{"formula": "the gas-phase ion-pair formation e⁻ + MoCl3(NCMe)2 → MoCl3(NCMe)⁻ + MeCN⁺ + e⁻", "case": "NCMe: acetonitrile", "xc": "ωB97M-V//ωB97X-D3(BJ)", "remark": "not checked against measurements", "thermochemical threshold energy at 0 K [eV]": 10.64}